First-principles data

Interstitial N in Ni3Al (space group Pm-3m) (under 1 bar each of NH3 and H2, if no compound forms) was studied in PBEsol on rescaled r²SCAN geometries (remark: not checked against measurements; run without spin, though r2SCAN would give the crystal moments), where its log10 of the equilibrium concentration of dissolved N in atoms per host atom at 100 °C equals -3.3.
Interstitial N (N_i) in WC (space group P-6m2, No. 187) (N takes a site of C and pushes that atom out, under 1 bar of N2, if no compound forms) was studied in PBEsol on rescaled r²SCAN geometries (remark: not checked against measurements), where its log10 of the equilibrium concentration of dissolved N in atoms per host atom at 100 °C equals -56.0, its log10 of the equilibrium concentration of dissolved N in atoms per host atom at 400 °C equals -33.2 and its log10 of the equilibrium concentration of dissolved N in atoms per host atom at 800 °C equals -22.7.
Within RPBE on rescaled r²SCAN geometries, interstitial N (N_i) in Re (space group P63/mmc, No. 194) (under 1 bar of N2, if no compound forms) (remark: the same calculation in r2SCAN missed its lab check on heats of solution) is found to have a log10 of the equilibrium concentration of dissolved N in atoms per host atom at 100 °C of -14.2, a log10 of the equilibrium concentration of dissolved N in atoms per host atom at 400 °C of -9.9 and a log10 of the equilibrium concentration of dissolved N in atoms per host atom at 800 °C of -7.9.